Computed values

formula  case  functional  result
oxygen atom adsorbed on the (111) surface of palladium  the most weakly bound atom of an adsorbed layer of 5.0 O atoms/nm² (3 per cell), with the others left on the surface, most stable site  rev-vdW-DF2  vertical offset of O above the highest atoms of the clean substrate 1.17 Å; O–Pd NN distance 1.99 Å; distance from O to its nearest O neighbor in the adlayer 4.79 Å; O Bader charge -0.64 e
transition state of oxygen in-diffusion at the Al–Ru-terminated RuAl(110) surface  the most weakly bound atom of an adsorbed layer of 5.3 O atoms/nm² (4 per cell), with the others left on the surface, between its most stable site on the surface and that up to 2.15 Å deep  rev-vdW-DF2  vertical offset of O above the highest atoms of the clean substrate -0.34 Å; O–Al NN distance 1.82 Å; O–Ru NN distance 2.05 Å; distance from O to its nearest O neighbor in the adlayer 2.65 Å; O Bader charge -1.37 e